crystal & case & method & shortest Pd-Pd bond length in the cluster [Å] & closest contact with a surface O atom [Å] & net atomic charge summed over the cluster, Bader method [e] & net spin magnetisation of the cluster by Hirshfeld partitioning [Bohr magnetons] & energy to detach the cluster from the support with its shape held frozen (positive if bound) [eV] \\
\hline
Pd_3 on hydroxylated monoclinic HfO2(-111), terminal OH density 2.3 nm⁻², bridging OH density 2.3 nm⁻² & lowest-energy flat-lying configuration & r2SCAN+rVV10 & 2.54 & 2.17 & 0.11 & 1.8 & 3.57 \\